We ran transition-state theory on rev-vdW-DF2//r2SCAN+rVV10 on the reaction C3H9OSi* + H* → C3H10OSi at a full inhibitor layer of (dimethylamino)trimethylsilane (bound by SiMe3(NMe2) + H* → SiC3H9* + C2H7N; 2.8 per nm²) on Cu2O(100) with 5.6 bridging OH per nm² (a model of copper's native oxide) (1.43 nm² cell) (remark: r2SCAN+rVV10 missed its lab check on layers' densities and losses; with estimated vibrations) and found that its −k_B d ln k_des/d(1/T) of the gaseous product at 250 °C is 0.82 eV and its log10 of the rate coefficient for desorption of the gaseous product in s⁻¹ at 250 °C is 10.3. When the reaction P-O + H2 → P-H + H-O of one molecule with one P-O bond in P-doped silica glass (PSG, atomic P/Si = 1/8, Si32P4O74 supercell) (avg. over 3 typical bond sites) is calculated with r2SCAN on r2SCAN+rVV10 geometries (remark: the same calculation in r2SCAN+rVV10 missed its lab check on reaction energies; the glass is a bond-switching model), the reaction energy ΔE referenced to the isolated molecule and the bare glass, negative if favorable is 0.57 eV. When a self-supporting film (orientation (110), thickness 1.98 nm) of copper dialuminide (I4/mcm) (19 atomic planes, both surfaces ending in Al 0.77 Å above the adjacent Cu plane as cut, current in the [001] direction at 300 K, from atomic-sphere projections) is calculated with r2SCAN, the relative contribution of atomic layer 1 from the top (aluminum) to the ballistic conductance is 2.2 %, the relative contribution of atomic layer 2 from the top (copper) to the ballistic conductance is 11.7 %, the relative contribution of atomic layer 3 from the top (aluminum) to the ballistic conductance is 2.4 %, the relative contribution of atomic layer 4 from the top (aluminum) to the ballistic conductance is 4.5 %, the relative contribution of atomic layer 5 from the top (aluminum) to the ballistic conductance is 2.7 % and the relative contribution of atomic layer 6 from the top (copper) to the ballistic conductance is 11.6 %. We ran LAK on r2SCAN geometries on 3C-SiC (space group F-43m) doped with 1.8×10²¹ cm⁻³ N occupying 3.7% of the Si sites (non-SOC calculation, ordered array of charge-neutral dopants, undoped r2SCAN cell parameters, dopant point group 3m) (remark: not checked against measurements; the valence band edge is ill-defined) and found that its theoretical ⟨E⟩ − E_v of the minority-spin impurity band in the bandgap is 0.33 eV, its theoretical offset from the valence band maximum to the lower edge of the minority-spin in-gap dopant band is -0.29 eV, its theoretical upper edge of the minority-spin impurity band in the gap, measured from the valence band maximum is 0.73 eV, its minority-spin (↓) in-gap IB filling is 100 %, its proportion of the impurity-induced minority-spin gap states residing on nitrogen is 22 % and its contribution of the atoms neighboring N to the minority-spin in-gap impurity band is 27 %. When the reaction WCl5 → WCl4* + Cl* on amorphous HfO2 with 6.7×10¹⁴ OH/cm² (A = 1.19 nm² per cell) is calculated with rev-vdW-DF2//r2SCAN+rVV10 (remark: r2SCAN+rVV10 missed its lab check on barriers; a higher saddle may lie on the way; one patch of a glass that a learned potential made; other bonds change too), the transition-state level, with the zero of energy at the separated reactants is -2.25 eV. When the reaction SiH2Br2* → SiH2Br* + Br* on Si-terminated tetragonal MoSi2(112) is calculated with RPBE//rev-vdW-DF2 (remark: not checked against measurements), the energy of reaction with all species adsorbed separately is -1.27 eV. We ran transition-state theory on HSE06-D3(BJ)//r2SCAN+rVV10 on MoCl5 adsorbed on a full inhibitor layer of trichloro(propyl)silane (bound by Si(nPr)Cl3 + H* → SiC3H7Cl2* + HCl; 2.6 per nm²) on amorphous Si3N4 with surface densities of 4.3 NH2 and 4.3 NH per nm² (A = 1.16 nm² per cell) (remark: not checked against measurements; its electronic state is in doubt; one patch of a glass that a learned potential made; the slab has a lower form; with estimated vibrations) and found that its Arrhenius activation energy E_a,des for desorption of the intact molecule, T = 400 °C is 0.56 eV, its log10 of the rate constant for non-dissociative desorption in s⁻¹ at 250 °C is 11.1, its log10 of the rate constant for non-dissociative desorption in s⁻¹ at 400 °C is 12.3 and its log10 of the rate constant for non-dissociative desorption in s⁻¹ at 550 °C is 13.1. When Yb-substituted polar orthorhombic Hf0.5Zr0.5O2 with Yb on 12.5% of cation sites and 3.12% of the O sites vacant to compensate it (cell and ions relaxed to zero stress, single Hf14Zr14Yb4O62 SQS cell, single-domain state, 1 along the long axis, 3 along P measured from the fluorite phase) is calculated with r2SCAN (remark: not checked against measurements), the piezoelectric stress coefficient e31 is -0.14 C/m2, the piezoelectric stress coefficient e32 is -1.06 C/m2, the piezoelectric stress coefficient e15 is 0.17 C/m2 and the piezoelectric stress coefficient e24 is 0.72 C/m2. When W on Ru's site in amorphous Ru80P20 (mean over sites) is calculated with PBEsol on r2SCAN geometries (remark: the same calculation in r2SCAN missed its lab check; a learned potential made the glass; sites were chosen for an easy hop of the host's atom), the difference in vacancy-mediated diffusion activation energy from Ru self-diffusion, taken as barrier difference less vacancy binding energy is -0.28 eV. When the reaction Ga(C2H5)3(g) → Ga(C2H5)2* + C2H5* (dissociative adsorption; Ga(C2H5)2 goes to the P atom and C2H5 to the In atom) at the two atoms of one dimer (bare In and bare P) on mixed-dimer (2×4) reconstruction of clean InP(001) (A = 2.77 nm² per surface cell) is calculated with rev-vdW-DF2//r2SCAN+rVV10 (remark: r2SCAN+rVV10 missed its lab check on barriers; a lower path may exist), the activation energy from the adsorbed state is 0.44 eV, the ΔE‡ measured from the infinitely separated reactants is -0.47 eV and the reverse activation barrier E_a(rev) is 0.74 eV. We ran r2SCAN on C on the O site paired with an interstitial H atom in m-zirconium(IV) oxide (charge +3, at a 3-fold site of O, C1 symmetry, local vibrational mode: the 4th highest of 5, mainly a stretch of O-C) and found that its mode kinetic energy fraction on the defect C is 0.60, its fraction of the mode's kinetic energy on one O atom 1.44 Å from the defect C atom is 0.34 and its fraction of the mode's kinetic energy on one O atom 1.46 Å from the defect C atom is 0.02. When an interstitial O2 molecule in amorphous In-Ga oxide (In:Ga = 1:2) (at a site beside a void where it rests at charge 0 as a triplet O2 molecule, with O bonded to no metal, and O bonded to no metal) is calculated with HSE06 (remark: a learned potential made the glass; not checked against measurements, and a related check on crystals missed; one site in one model; includes a lasting rearrangement of the glass), the defect correlation energy U_eff is -0.01 eV. When La-substituted polar orthorhombic Hf0.75Zr0.25O2 with La on 12.5% of cation sites and 3.12% of the O sites vacant to compensate it (cell and ions relaxed to zero stress, single Hf21Zr7La4O62 SQS cell, single-domain state, 1 along the long axis, 3 along P measured from the fluorite phase) is calculated with HSE06 (remark: not checked against measurements; the polar phase is strongly distorted; functionals disagree widely), the piezoelectric stress coefficient e33 is -0.58 C/m2. When ZrCl4 adsorbed on a full inhibitor layer of (dimethylamino)trimethylsilane (bound by SiMe3(NMe2) → SiC5H14N* + ½ H2; 2.0 per nm²) on bare (110) face of tungsten (1.48 nm² supercell, gas pressure 10 Pa) is calculated with transition-state theory on r2SCAN+rVV10 (remark: not checked against measurements; the inhibitors move aside, over an unknown barrier; with estimated vibrations), the log10 of the fractional coverage of physisorbed or chemisorbed intact molecules in equilibrium with the gas at 250 °C, not counting reactions is 0.0. When the reaction O-H* + Ru(EtCp)(dmpd) → O-Ru(EtCp)* + Hdmpd (Ru(EtCp)(dmpd) = (2,4-dimethylpentadienyl)(ethylcyclopentadienyl)ruthenium) at a full inhibitor layer of acetic acid (bound by AcOH + OH* → C2H3O2* + H2O; 3.4 per nm²) on amorphous SiO2 with 4.1×10¹⁴ OH/cm² (1.45 nm² supercell, gas pressure 10 Pa) is calculated with transition-state theory on optB88-vdW//r2SCAN+rVV10 (remark: not checked against measurements; crowded by its periodic images; from a constrained structure, not a true saddle; one patch of a glass that a learned potential made; the slab has a lower form; with estimated vibrations), the log10 of net reaction events per site per second at 150 °C, disregarding competing reactions is -9.5, the log10 of net reaction events per site per second at 250 °C, disregarding competing reactions is -8.0 and the log10 of net reaction events per site per second at 350 °C, disregarding competing reactions is -6.9. When t-HfO2:Sc (P42/nmc) with 6.25% Sc on the cation sublattice and 1.56% charge-compensating V_O on the O sublattice (coherent with the (111) plane of the polar phase at +3% biaxial strain, in its own most stable orientation, one SQS supercell (Hf30Sc2O63)) is calculated with r2SCAN+rVV10 (remark: not checked against measurements; the tetragonal cell is distorted, and is tetragonal only on average), the pseudocubic lattice parameter, shortest axis is 5.095 Å, the intermediate pseudocubic lattice parameter is 5.099 Å and the long-axis lattice parameter of the pseudocubic cell is 5.222 Å. We ran r2SCAN+rVV10 on initially bare α-Al2O3(0001), after adsorbing 15.3 HF per nm² (1.37 nm² cell) (remark: a rebuilt layer, which a real surface needn't reach) and found that its mean net atomic charge (Bader) before modification, surface O that gains 1 added H neighbours is -1.72 e, its Q_Bader (mean, after modification) of surface O bonded to 1 added H is -1.52 e, its average backbond length to Al before the modification for surface O bound to 1 of the added H (intact backbonds only) is 1.848 Å and its average length of the unbroken O–Al back bonds after surface modification, for surface O atoms with 1 added H attached is 1.905 Å. We ran HSE06 on a vacancy of C next to a vacancy of C in 4H-SiC (P63mc) (on the quasi-cubic site of C and the quasi-cubic site of C, net spin 1 μB at charge +1 and 0 μB at charge 0) and found that its (+/0) donor level above the valence band is 1.68 eV and its (+/0) donor level below the conduction band is 1.46 eV. We ran PBE0-D3(BJ)//ωB97X-D3(BJ) on Ni(PF3)3 + SiH4 → NiH(SiH3)(PF3)3 (gas phase, oxidative addition) (remark: the same calculation in ωB97M-V missed its lab check on activation energies; part of the path wasn't followed, so the barrier may be higher) and found that its transition-state enthalpy at 298 K (relative to the separated reactants, triplet path) is 157.5 kJ/mol. We ran r2SCAN on rescaled PBEsol geometries on an isolated [0001] nanowire with a diameter of 0.45 nm, made of cobalt metal (P63/mmc) (periodic cell of 6 atoms, current parallel to the wire, at 300 K) (remark: not checked against measurements; a lower magnetic state may have been missed) and found that its ballistic conductance G with a rigid -0.2 eV shift of the Fermi level is 3.22 G₀, its ballistic conductance G with a rigid -0.1 eV shift of the Fermi level is 3.00 G₀, its ballistic conductance G with a rigid +0.1 eV shift of the Fermi level is 3.74 G₀ and its ballistic conductance G with a rigid +0.2 eV shift of the Fermi level is 5.05 G₀. We ran HSE06 on r2SCAN geometries on an O atom (bonded to 2 In and 1 Zn; 3.44 Å from the defect) at interstitial H (charge +1; as a hydroxyl; nearest metals In at 2.6 Å, In at 2.6 Å, In at 2.7 Å, In at 2.8 Å and In at 2.8 Å) in In-Zn-O in the amorphous phase (In:Zn at. ratio 1:1) (remark: such values missed their lab check; a learned potential made the glass; includes a lasting rearrangement of the glass) and found that its C_Q(¹⁷O) is 5.51 MHz. When P on the O site in wurtzite beryllium monoxide (P63mc) is calculated with HSE06 (remark: a further charge may be stable; not checked against measurements), the maximum stable charge state is 5 e and the lowest charge state that is stable is -1 e. We ran a mean-field microkinetic model on rev-vdW-DF2 (worse than guessing on published processes) on thermal ALD of Mo3Si on Si-terminated Mo3Si(110) using MoO2Br2, SiH4 and H2 in sequence (doses: 10 Pa for 2 s then 100 Pa for 10 s then 100 Pa for 10 s, with 5 s purges) (remark: this model missed its lab check; some by-products' volatility is assumed; saturation is unsure, as dense layers rebuild the surface; no growth of Mo3Si, with solid SiO2 favoured; that may be false, as this functional puts deposition too far uphill; not yet steady) and found that its net Mo gain per ALD cycle at a substrate temperature of 100 °C is 0.032 atoms/nm² and its net Si gain per ALD cycle at a substrate temperature of 100 °C is 0.064 atoms/nm². We ran rev-vdW-DF2 on OSiO(ads) on Ir(111) and found that its net Bader charge of the adsorbate is -0.15 e, its ΔΦ upon adsorption (1 adsorbate per 1.03 nm²) is 0.16 eV and its highest harmonic wavenumber of the adsorbate is 949 1/cm.